DFT results

We ran DFT-HSE06 on YCu₃Al₂ in #65 and found that its density of states within about 0.4 eV of the Fermi level is 0.328 states/eV per atom.
We ran DFT-PBEsol on potassium on the cerium site (K_Ce) in CeNi₂Al₃ in #191 (1 out of 6) and found that its density of states within about 0.4 eV of the Fermi level is 1.417 states/eV per atom.
When a neutral vacant manganese site (Va_Mn) in Hf₃MnN in #63 (30-site supercell) is calculated with DFT-PBEsol, the density of states within about 0.4 eV of the Fermi level is 0.840 states/eV per atom.
When CaMgIn in #129 is calculated with DFT (LDA), the density of states within about 0.4 eV of the Fermi level is 0.519 states/eV per atom.
When a neutral vacant zinc site (Va_Zn) in LaAuZnAs₂ in #156 (45-site supercell) is calculated with DFT-PBEsol, the density of states within about 0.4 eV of the Fermi level is 0.202 states/eV per atom.
We ran DFT-r2SCAN on selenium on the sulfur site (Se_S) (site 4 of 4) in TaSn₃S₈ in #164 (1 out of 24) and found that its density of states within about 0.4 eV of the Fermi level is 0.176 states/eV per atom.
When Cd substituting for Ga (4-fold site) in Ga3S4 in I41/amd (1 in 12) is calculated with WC+SOC, the density of states within about 0.4 eV of the Fermi level is 0.232 states/eV per atom.
When Au substituting for Ru (site 8 of 9) in Ru9Ir7 in P3m1 (3.7% Au) is calculated with DFT-PBEsol, the density of states within about 0.4 eV of the Fermi level is 0.933 states/eV per atom.
We ran TM on tin on the indium site (Sn_In) (next to 4 Bi and 2 Te) in In₃BiTe₂ in #139 (1 out of 15) and found that its density of states within about 0.4 eV of the Fermi level is 0.376 states/eV per atom.
When a neutral O interstitial in CsNaHgF6 in P312 (27-atom cell) is calculated with r2SCAN-L, the density of states within about 0.4 eV of the Fermi level is 0.412 states/eV per atom.
We ran optB88-vdW on rubidium on the strontium site (Rb_Sr) in orthorhombic SrCuO₂ (1 out of 8) and found that its density of states within about 0.4 eV of the Fermi level is 0.164 states/eV per atom.
When a neutral vacant titanium site (Va_Ti) (site 2 of 4) in Ti₉InAl₂ in #123 (24-site supercell) is calculated with DFT-PBEsol, the density of states within about 0.4 eV of the Fermi level is 1.226 states/eV per atom.